{"compound": "hydroxylated wurtzite ZnO(0001), with 5.6 bridging OH per nm²", "system": "ordered monolayer of the aminosilane C14H16F17NSi (O-H* + R-SiMe2(NMe2) → O-SiMe2R* + HNMe2, R = 1H,1H,2H,2H-perfluorodecyl)", "method": "optB88-vdW on rev-vdW-DF2 geometries", "remark": "not checked against measurements; the polar slab has an unscreened field; a small difference, which magnifies errors", "ΔE_rxn per additional molecule for a coverage change from 2.22 to 2.77 nm⁻² (exothermic if negative) [eV]": -2.6}
{"compound": "clean AlN(10-10) surface", "system": "ordered monolayer of the carboxylic acid C12H25NO2 (R-COOH → RCOO* + H*, R = 11-aminoundecyl, H* on a surface anion)", "method": "optB88-vdW on rev-vdW-DF2 geometries", "remark": "not checked against measurements; a small difference, which magnifies errors", "ΔE_rxn per additional molecule for a coverage change from 2.59 to 3.24 nm⁻² (exothermic if negative) [eV]": -6.2, "ΔE_rxn per additional molecule for a coverage change from 3.24 to 4.32 nm⁻² (exothermic if negative) [eV]": -3.8}
{"compound": "clean Pd(111)", "system": "ordered monolayer of the carboxylic acid C7H6O2 (R-COOH → RCOO* + ½ H2, R = phenyl)", "method": "rev-vdW-DF2", "remark": "not checked against measurements; r2SCAN+rVV10's magnetism here may be an artefact; a small difference, which magnifies errors", "ΔE_rxn per additional molecule for a coverage change from 3.81 to 4.36 nm⁻² (exothermic if negative) [eV]": -0.6}
{"compound": "bare Cu(100)", "system": "ordered monolayer of the phosphonic acid C11H23O3P (R-PO(OH)2 → RPO3H* + ½ H2, R = undec-10-enyl)", "method": "rev-vdW-DF2", "remark": "not checked against measurements; a small difference, which magnifies errors; at one density or more, a proton has passed between the heads, so the equation gives their average form", "ΔE_rxn per additional molecule for a coverage change from 4.51 to 5.26 nm⁻² (exothermic if negative) [eV]": -2.1}
{"compound": "clean Ru(10-10)", "system": "ordered monolayer of the thiol C4H10S (R-SH → RS* + ½ H2, R = butyl)", "method": "optB88-vdW on rev-vdW-DF2 geometries", "remark": "not checked against measurements; a small difference, which magnifies errors", "ΔE_rxn per additional molecule for a coverage change from 3.49 to 4.36 nm⁻² (exothermic if negative) [eV]": -3.1}
{"compound": "clean Mo(110)", "system": "ordered monolayer of the carboxylic acid C19H38O2 (R-COOH → RCOO* + ½ H2, R = octadecyl)", "method": "rev-vdW-DF2", "remark": "not checked against measurements; a small difference, which magnifies errors; at one density or more, a carboxylate has bent over, and binds through its carbon too", "ΔE_rxn per additional molecule for a coverage change from 4.09 to 4.77 nm⁻² (exothermic if negative) [eV]": -3.6}